Simulation summary

Formula; Symmetry; Case; Method; Remark; Result
Ga4Pt3IrSr2; P-4m2, no. 115; -; MVS; -; density of states N(E) averaged over approximately EF ± 0.4 eV 0.391 states/eV per atom
VTl2F6; Fm-3m, no. 225; -; PBEsol; -; "density of states N(E) averaged over approximately EF ± 0.4 eV 0.462 states/eV per atom; spin polarization around the Fermi energy 99.74 %; maximum local spin moment 0.832 Bohr magnetons"
In4CuPd; I422, no. 97; -; HSE06; -; density of states N(E) averaged over approximately EF ± 0.4 eV 0.342 states/eV per atom
RuTi3Zr2N6; C2/m, no. 12; -; mBEEF; -; density of states N(E) averaged over approximately EF ± 0.4 eV 0.502 states/eV per atom
Ge3BiGaTe6; Cm, no. 8; V_{Te}^0 center (site 5 of 6), 33-site supercell; LDA; -; density of states N(E) averaged over approximately EF ± 0.4 eV 0.350 states/eV per atom
Zr5Ge3N; P63/mcm, no. 193; Hf_{Zr} center (8-fold site), 10% Hf substitution; LDA; -; density of states N(E) averaged over approximately EF ± 0.4 eV 0.470 states/eV per atom
Y8SbB18; C2/m, no. 12; close dopant pair; r2SCAN+SOC; -; density of states N(E) averaged over approximately EF ± 0.4 eV 0.242 states/eV per atom
Cu2V6Ti3Ta; R3m, no. 160; -; PBEsol; -; "density of states N(E) averaged over approximately EF ± 0.4 eV 1.175 states/eV per atom; ΔH_mix relative to Ti2V3Cu (R-3m) and Ta2V3Cu (R-3m) 2.704 meV per atom"
RhIr2W; Amm2, no. 38; -; rMS-RPBEl; -; density of states N(E) averaged over approximately EF ± 0.4 eV 0.599 states/eV per atom
In3Te4; R-3m, no. 166; Br_{Te} center (3-fold site), site fraction 1/16; mBEEF; doubtful; density of states N(E) averaged over approximately EF ± 0.4 eV 0.234 states/eV per atom
TiCoScSi2; C2/m, no. 12; Ti_{Si}^0 center (3-fold site), 30-site supercell; vdW-DF3-opt2; -; density of states N(E) averaged over approximately EF ± 0.4 eV 0.720 states/eV per atom
BiTi3; Pm-3n, no. 223; Si_{Bi} center, site fraction 1/8; SCAN; -; density of states N(E) averaged over approximately EF ± 0.4 eV 1.318 states/eV per atom
L12 Al3Ti; Pm-3m, no. 221; Sn_{Al} center, site fraction 1/24; BLYP; -; density of states N(E) averaged over approximately EF ± 0.4 eV 0.574 states/eV per atom
BaGe3; I4/mmm; -; WC; -; density of states N(E) averaged over approximately EF ± 0.4 eV 0.424 states/eV per atom
TbB6; Pm-3m, no. 221; -; r²SCAN; doubtful: the cells may be in different spin or electronic states, so their differences needn't come from the stated change; "density of states N(E) averaged over approximately EF ± 0.4 eV 0.615 states/eV per atom; spin polarization around the Fermi energy -84.71 %; maximum local spin moment 5.669 Bohr magnetons"
Ta13Nb3; Amm2; neutral Ta vacancy (site 3 of 7), 32-atom cell; PBEsol; doubtful; density of states N(E) averaged over approximately EF ± 0.4 eV 1.212 states/eV per atom
AlPtW3Mo2Ti; P1, no. 1; -; WC; -; density of states N(E) averaged over approximately EF ± 0.4 eV 0.906 states/eV per atom
TaSc2MgN4; P2/m, no. 10; -; vdW-DF2; -; density of states N(E) averaged over approximately EF ± 0.4 eV 0.174 states/eV per atom
AlSc3O; Pm-3m, no. 221; Al_{Sc}^0 center, 40-site supercell; vdW-DF2; -; density of states N(E) averaged over approximately EF ± 0.4 eV 0.684 states/eV per atom
YTe2; C2/m, no. 12; -; PBEsol; -; density of states N(E) averaged over approximately EF ± 0.4 eV 0.389 states/eV per atom
HfCo2Si2; I4/mmm, no. 139; La_{Hf} center, site fraction 1/5; BLYP; -; density of states N(E) averaged over approximately EF ± 0.4 eV 0.603 states/eV per atom
Nb4O5; P42/nmc, no. 137; N_{O} center (site 1 of 2), 5% N substitution; r2SCAN-L; -; density of states N(E) averaged over approximately EF ± 0.4 eV 0.350 states/eV per atom
CuNi5Ge2; Pbam, no. 55; V_{Cu}^0 center, 32-site supercell; HSE12; -; density of states N(E) averaged over approximately EF ± 0.4 eV 0.262 states/eV per atom
Pd3IrSc4; P4/mmm, no. 123; Pd_{Sc}^0 center (next to 8 Pd and 6 Sc), 32-site supercell; PBEsol; -; density of states N(E) averaged over approximately EF ± 0.4 eV 0.618 states/eV per atom